First-principles data

Sn substituting for Ga together with added F near the amorphous SiO2/amorphous InGaZnO4 interface (structural model 2), distance from interface 1 into the amorphous InGaZnO4: 2.5 Å by DFT (r2SCAN) (remark: one site in one model; includes a wider rearrangement of the stack; not checked against measurements) => binding energy (positive if bound) relative to interstitial F 7.0 Å into the amorphous InGaZnO4 (Fermi level at the VBM of amorphous InGaZnO4) -0.37 eV, binding energy (positive if bound) relative to interstitial F 7.0 Å into the amorphous InGaZnO4 (Fermi level at mid-gap of amorphous InGaZnO4) 0.17 eV, binding energy (positive if bound) relative to interstitial F 7.0 Å into the amorphous InGaZnO4 (Fermi level at the CBM of amorphous InGaZnO4) 0.17 eV